Calculated properties

PBEsol, with HSE06's band energies run on BaCdOTe (space group No. 186) finished: hole transport lifetime τtr = 10 fs, μp ∥ c (uniaxial crystal) = 4 cm²/Vs, full-matrix-element hole mobility along the axis where it is largest = 59 cm²/Vs, abs(S) at nh = 10¹⁸ cm⁻³ (same model) = 420 μV/K, hole density-of-states effective mass (HSE06 bands) = 0.67 mₑ, μn in the basal plane of a hexagonal, trigonal or tetragonal structure = 210 cm²/Vs
PBEsol, with HSE06's band energies run on CuAl5S8 thiospinel (remark: not converged) finished: hole transport lifetime τtr = 10 fs, full-matrix-element hole mobility along the axis where it is largest = 12 cm²/Vs, weighted hole mobility μ(m*_DOS/me)^(3/2) = 210 cm²/Vs